Simulation summary

* Al3Hf (I4/mmm), Al vacancy, the 2b Al site, D022 structure: DFT (r2SCAN) defect relaxation volume (256-site supercell) -2.3 Å3, distance from the vacancy to the nearest Hf atom 2.74 Å
* the reaction cyclo[CH2CH2CH2CH2CH2CH2]* → cyclo[CH2CH2CH2CH2CH2CH]* + H* on W(110): RPBE//rev-vdW-DF2 apparent activation barrier, referenced to the gas-phase reactant 1.28 eV
* HfO2 (polar orthorhombic, Pca2_1) co-doped with Al on 6.25% and Ti on 3.12% of cation sites, with charge-compensating vacancies on 1.56% of the O sublattice, cell and ions relaxed to zero stress, single Hf29Al2TiO63 SQS cell, single-domain state, 1 along the long axis, 3 along P measured from the fluorite phase: DFT (PBEsol) (remark: not checked against measurements) thin-film piezoelectric coefficient d33,f along c, substrate-clamped -3.65 pm/V
* gas-phase dissociative electron attachment e⁻ + Si(nBu)Cl2 → Si(nBu)Cl + Cl⁻: B2GP-PLYP-D3(BJ)//ωB97X-D3(BJ) (remark: not checked against measurements) thermochemical reaction threshold ΔE(0 K) -0.12 eV
* zinc-blende GaN doped with 6.25% Be on the cation sublattice and compensated by 2.08% vacancies on the N sublattice, cell and ions relaxed to zero stress, single Ga45Be3N47 SQS cell: r2SCAN+rVV10 effective CN of Ga 3.9, mean bond length of gallium atoms 1.940 Å, effective CN of Be 3.3, mean bond length of beryllium atoms 1.730 Å, effective CN of N 3.9, mean bond length of nitrogen atoms 1.923 Å
* gas-phase electron-impact dissociative ionization e + FeI(CO)2 → FeI(CO)⁺ + CO + 2e: CCSD(T)//ωB97X-D3(BJ) (remark: not checked against measurements) thermochemical reaction threshold ΔE(0 K) 8.80 eV
* ion-pair production in the gas phase (e + ReO2Cl2 → ReOCl2⁺ + O⁻ + e): r2SCAN-D4//ωB97X-D3(BJ) (remark: not checked against measurements; a ground state's spin is unsure) thermochemical reaction threshold ΔE(0 K) 13.41 eV
* gaseous OsS3⁻, doublet, anion of: osmium trisulfide: PBE0-D3(BJ)//ωB97X-D3(BJ) quartet–doublet electronic energy gap (E_Q − E_D) 0.48 eV